DFT results

At the r2SCAN level, substitutional Mg on the Ga site neighboring a F interstitial in wurtzite GaN (charge 0, Cs symmetry, local vibrational mode: the 6th highest of 6, in a phonon gap) shows a mode kinetic energy fraction on the defect Mg of 0.40, a fraction of the mode's kinetic energy on a nearby Ga atom (larger contribution of 2 such atoms) of 0.09, a squared amplitude of the normalized mass-weighted eigenvector on a nearby Ga atom (smaller value of 2 such atoms) of 0.07, a squared amplitude of the normalised mass-weighted eigenvector on one N atom at a distance of 2.02 Å from the defect Mg of 0.04, a squared amplitude of the normalized mass-weighted eigenvector on a Ga atom 2.70 Å from the defect Mg of 0.04 and a squared amplitude of the normalised mass-weighted eigenvector on one N atom at a distance of 1.98 Å from the defect Mg of 0.02.